Simulation summary

Zr$_2$HfCN$_2$ (P3m1), at p = 6 GPa | PBE | lattice constant a 3.242 Å | lattice constant c 7.921 Å | density 9.234 g/cm³ | mean distance to the nearest neighbour 2.276 Å | shortest distance from N to its first shell of neighbours 2.267 Å | longest distance from N to its first shell of neighbours 2.319 Å
HfTaS2Te2, sheet | r2SCAN | lattice constant a 3.650 Å | lattice constant b 6.340 Å | mean distance to the nearest neighbour 2.599 Å | height between the outermost atoms 3.780 Å | shortest distance from Te to its first shell of neighbours 2.817 Å | longest distance from Te to its first shell of neighbours 2.866 Å
TiZrBa$_2$O$_6$ (P4/mmm), -1% uniaxial deformation along [001] | r2SCAN | lattice constant a 5.798 Å | lattice constant c 4.085 Å | density 6.163 g/cm³ | mean distance to the nearest neighbour 2.184 Å | shortest distance from Ba to its first shell of neighbours 2.895 Å | longest distance from Ba to its first shell of neighbours 2.899 Å
Sn$_2$Cu$_3$Ag$_3$ (Pmm2), under biaxial strain of -2% in the (001) plane | r2SCAN | lattice constant a 4.422 Å | lattice constant b 5.771 Å | lattice constant c 5.140 Å | density 9.517 g/cm³ | mean distance to the nearest neighbour 2.743 Å | shortest distance from Sn to its first shell of neighbours 2.745 Å